DFT results

Crystal	Symmetry	System	Method	Remark	Result	observed
Zr2TaNbGe2	P-4m2	-	r²SCAN	-	theoretical band gap 0.00 eV	-
KTaO3	Pm-3m	+3.6% shear strain between [001] and [110]	PBEsol	without LO-TO splitting	highest zone-center phonon 544 cm-1	unstrained KTaO3 (cubic perovskite, Pm-3m): highest zone-centre phonon = 838 cm⁻¹ (232 K, infrared reflectance)
monoclinic ordered In1.5Ga0.5NAs	Cm	-	HSE06	-	volume 19.8 Å³/atom	-
monoclinic ordered IrPTe0.5S0.5	P21	-	PBEsol	-	bulk modulus 187 GPa	-
monoclinic Pb2Rb2STe2	C2/m	-	r²SCAN	-	theoretical band gap 1.27 eV	-
orthorhombic Pt2Ta	Cmcm	+4.5% shear strain between [001] and [100]	SG4	-	density of states within about 0.2 eV of the Fermi level 0.445 states/eV per atom; energy relative to the unstrained cell 11.35 meV/atom; shear stress 5.115 GPa	-
cubic Al2Mg6N	Fm-3m	on the lattice of Mg6In2N	PET-OMAD-S (machine-learned potential)	without LO-TO splitting	highest zone-center phonon 437 cm-1	-
NiAs-type BaO	P63/mmc	+2% biaxial strain in the (10-10) plane	PET-OMAD-S+D3(BJ) (machine-learned potential)	-	energy relative to the unstrained cell 6.021 meV/atom; mean in-plane stress, positive in tension 2.396 GPa	-